{"formula": "MoTi7", "sg": "P4/mmm", "xc": "PET-OMat-S (machine-learned potential)", "remark": "doubtful: the cell is unstable against strain in DFT", "elastic stiffness constant C11 [GPa]": 145.9, "elastic stiffness constant C12 [GPa]": 78.49, "elastic stiffness constant C13 [GPa]": 101.5, "elastic stiffness constant C33 [GPa]": 118.1, "elastic stiffness constant C44 [GPa]": -1.40}
{"formula": "ScNa2Cl5", "sg": "P4/mmm", "xc": "PBEsol", "remark": "doubtful: the cell is unstable against strain in DFT", "elastic stiffness constant C11 [GPa]": 33.44, "elastic stiffness constant C12 [GPa]": 3.09, "elastic stiffness constant C13 [GPa]": 2.88, "elastic stiffness constant C33 [GPa]": 69.68, "elastic stiffness constant C44 [GPa]": -21.43}